DFT results

When the (100) surface of NbMo (Cmmm) (9.7 Å film) is calculated with DFT-PBEsol, the density of states within about 0.2 eV of the Fermi energy is 1.316 states/eV per atom.
We ran DFT-PBE on the cubic titanium (1 1 0) surface (Fm-3m) (11.5 Å thick film) (remark: doubtful: it includes the strain energy of another functional's geometry) and found that its E_surf is 2.06 J m-2. In experiments on Ti (phase not stated), the mean surface energy is 1.7 J/m² (high temperature, printed temperature unit doubtful).
When orthorhombic Hf2 O8 Sn1 Ti1 (Immm) is calculated with SevenNet-0+D3(BJ) (machine-learned potential), the average volume per atom is 12.0 Å^3/atom.
We ran PBE+D3(BJ) on selenium at the tellurium position (site 1 of 2) in triclinic Mo2 S3 Te1 (P1) (1 of 4 replaced) and found that its a-axis lattice constant is 3.217 Å, its cell length b is 5.546 Å, its lattice parameter c is 12.97 Å, its average distance from the impurity site to the 3 nearest atoms is 2.532 Å and its atomic volume change ΔΩ/Ω_0 is -1.357 %.
When the tetragonal hafnium germanate (0 0 1) surface (I4_1/a) (7.9 Å thick film) is calculated with PBE0@PBE, the conduction band minimum below the vacuum level is 3.13 eV.
We ran HSE06@PBE on a 2D slab of monoclinic arsenic triselenide (P2_1/c) (thickness of 2 layers) and found that its calculated smallest direct gap is 1.994 eV. In experiments on bulk As2Se3 (phase not stated), the smallest direct gap is 2.0 eV (single crystal, 300 K, optical absorption).
We ran DFT-PBE on carbon at the nitrogen position (next to 2 Hf and 4 Sc) in cubic Hf1 N4 Sc3 (Pm-3m) (1 of 16 replaced) and found that its a-axis lattice constant is 4.523 Å, its average distance from the impurity site to the 6 nearest atoms is 2.256 Å and its atomic volume change ΔΩ/Ω_0 is 0.688 %.
We ran r2SCAN+rVV10 on triclinic Al1 As1 Ga1 In2 P3 (P1) (remark: doubtful: it includes the strain energy of another functional's geometry) and found that its heat of formation is -0.45 eV atom⁻¹.